Within r²SCAN+rVV10 on r²SCAN geometries, the recoil ejection of ZrCl3 from the surface of monoclinic ZrO₂(-111), initially bare, with O replaced by 2 Cl at 5.3 per nm² (kick along the outward normal to the group ZrCl3 as a whole, which has 3 Zr-Cl bonds to the surface and whose Zr lies 1.59 Å below the highest atom, 1.33 nm² cell at 0 K) (remark: not checked against measurements) is found to have an unrelaxed binding energy of ZrCl₃ (cost of removal as a neutral unit, all atoms fixed) of 6.36 eV. Within RPBE on r²SCAN geometries, the recoil ejection of WO from the surface of initially bare W(110), then modified (added O: 4.7 per nm²) (kick along the outward normal to the group WO as a whole with ligands that it shared with its neighbours, which has 10 W-W, 1 W-O and 2 O-W bonds to the surface and whose W lies 1.15 Å below the highest atom, 0.85 nm² cell at 0 K) (remark: the same calculation in r2SCAN missed its lab check on differences between elements' cohesive energies) is found to have an unrelaxed binding energy of WO (cost of removal as a neutral unit, all atoms fixed) of 11.63 eV.